First-principles data

LDA run on hexagonal Pt₂Si₃(101̄0) surface (P6₃/mmc, No. 194), film 10.1 angstroms in thickness finished: DOS near EF (about ±0.2 eV) = 0.431 states/eV per atom